Simulation summary

1. intermetallic Cu7Au2 (space group P-31m): PBEsol density of states within about 0.2 eV of the Fermi level 0.278 states/eV per atom
2. Ti2Si2MoC5 (space group P3m1): PBEsol density of states within about 0.2 eV of the Fermi level 0.399 states/eV per atom
3. Ca6AlSnO2 (calcium aluminum tin oxide) (space group Fm-3m), (001)-plane biaxial strain: +3%: r2SCAN density of states within about 0.2 eV of the Fermi level 0.393 states/eV per atom, energy relative to the unstrained cell 8.114 meV/atom, mean in-plane stress, positive in tension 1.992 GPa
4. CaAu2Sn7 (space group I4/mmm), +2.25% uniaxial strain along [001], other dimensions held: HSE06 density of states within about 0.2 eV of the Fermi level 0.397 states/eV per atom